Calculated properties

With LC-ωPBE, we obtain for a three-coordinate Si site (bonded to 2 Si and 1 O) close to the interface in the Si(001)/nitrided SiO2 IL/HfO2 stack (0.4 Å into the Si from interface 4, the lower (001) face of Si against SiO2, total charge 0, reaction: Si• + H2 → Si-H + H) (remark: one path at one site in one model; the released atom ends up bonded, not free; more than one step, with one saddle converged; the same calculation in HSE06 missed its lab check) a transition-state energy, E_TS, with the bare neutral dangling bond and H2 in the gas phase as the energy zero of 0.95 eV.

Calculations on a surface N atom (bonded to H and Al, and to Si of the adsorbate; level with the adsorbate-free surface's top heavy atom) beside the adsorbed product of the step N-H* + SiH2Cl2 → N-SiH2Cl* + HCl on AlN (10-10) face with all top aluminum sites singly occupied by NH2 and all top nitrogen sites singly occupied by hydrogen (coverage 1.08 × 10¹⁴ cm⁻²) with r²SCAN+rVV10 (remark: the product may have lower forms) yield a N-H bond distance of 1.02 angstrom, a N-Al bond distance of 1.81 angstrom and a d(N–Si_ads) of 1.70 angstrom.

Calculations on Si-site Hf in 4H-SiC (P63mc) (lowest-energy configuration for each charge state) with HSE (remark: not checked against measurements) yield a minimum principal component of the elastic dipole tensor for q = 0 (positive = expansive) of 10.9 eV, an intermediate eigenvalue of the elastic dipole tensor in charge state 0 (positive for lattice expansion) of 16.7 eV and an elastic dipole tensor, max. principal value (q = 0, > 0 for expansion) of 16.7 eV.

With transition-state theory on PBE0-D3(BJ), we obtain for the gas-phase reaction SnCl3(StBu) → SnCl3(SH) + Me2C=CH2 (remark: not checked against measurements) a log10 of the high-pressure-limit unimolecular rate constant k∞ in s⁻¹ at 200 °C of -4.7, a log10 of the high-pressure-limit unimolecular rate constant k∞ in s⁻¹ at 300 °C of -1.4 and a log10 of the high-pressure-limit unimolecular rate constant k∞ in s⁻¹ at 400 °C of 0.9.